Crystal & Space group & System & Method & Remark & Result \\
\hline
Pd2Si & P-62m & 0.2 at.% excess Pd & PBEsol + dilute-defect thermodynamics & the same calculation in r2SCAN missed its lab check on diffusion in compounds; a lower path may exist; the crystal distorts easily, so it may depend on the cell & effective activation energy at 300 °C of diffusion by the Si vacancy, formation plus migration (in the basal plane) 2.70 eV; effective activation energy at 300 °C of diffusion by the Si antisite-vacancy pair, formation plus migration (in the basal plane) 6.34 eV; effective activation energy at 300 °C of diffusion by the Si interstitial, formation plus migration (in the basal plane) 5.24 eV \\
NbSi$_2$ & P6$_2$22, #180 & 0.2 at% Si above stoichiometry & PBEsol + dilute-defect thermodynamics & the same calculation in r2SCAN missed its lab check on diffusion in compounds & effective activation energy at 300 °C of diffusion by the Si vacancy, formation plus migration (in the basal plane) 4.10 eV; effective activation energy at 300 °C of diffusion by the Si interstitial, formation plus migration (in the basal plane) 2.79 eV \\
NiSi & Pnma, #62 & 0.2 at% Ni above stoichiometry & RPBE + dilute-defect thermodynamics & the same calculation in r2SCAN missed its lab check on diffusion in compounds & effective activation energy at 300 °C of diffusion by the Si vacancy, formation plus migration (along a) 1.90 eV; effective activation energy at 300 °C of diffusion by the divacancy, formation plus migration (along a) 3.06 eV; effective activation energy at 300 °C of diffusion by the Ni interstitial, formation plus migration (along a) 2.31 eV; effective activation energy at 300 °C of diffusion by the Si interstitial, formation plus migration (along a) 4.91 eV \\
RhSi & Pnma, #62 & 0.2 at% Rh above stoichiometry & RPBE + dilute-defect thermodynamics & the same calculation in r2SCAN missed its lab check on diffusion in compounds & effective activation energy at 300 °C of diffusion by the Si vacancy, formation plus migration (along b) 1.28 eV; effective activation energy at 300 °C of diffusion by the Rh interstitial, formation plus migration (along b) 2.37 eV; effective activation energy at 300 °C of diffusion by the Si interstitial, formation plus migration (along b) 4.65 eV \\
Ni$_2$Si & Pnma, #62 & 0.2 at% Ni above stoichiometry & RPBE + dilute-defect thermodynamics & the same calculation in r2SCAN missed its lab check on diffusion in compounds; a lower path may exist & effective activation energy at 300 °C of diffusion by the Si vacancy, formation plus migration (along c) 2.50 eV; effective activation energy at 300 °C of diffusion by the Ni antisite-vacancy pair, formation plus migration (along c) 2.46 eV; effective activation energy at 300 °C of diffusion by the divacancy, formation plus migration (along c) 2.23 eV \\
TiSi$_2$ & Fddd, #70 & Si-rich by 0.2 at.%, a < b < c & RPBE + dilute-defect thermodynamics & the same calculation in r2SCAN missed its lab check on diffusion in compounds & effective activation energy at 300 °C of diffusion by the Si vacancy, formation plus migration (along a) 3.69 eV; effective activation energy at 300 °C of diffusion by the Ti vacancy, formation plus migration (along a) 4.00 eV; effective activation energy at 300 °C of diffusion by the Si interstitial, formation plus migration (along a) 1.44 eV; effective activation energy at 300 °C of diffusion by the Ti interstitial, formation plus migration (along a) 6.53 eV \\